First-principles data

| formula | symmetry | theory | relative energy vs. the P-4m2 ordering with 33% heteroatomic pairs [meV/atom] |
|---|---|---|---|
| Zn2SSe | I-42m | Stillinger-Weber (force field) | 1.276 |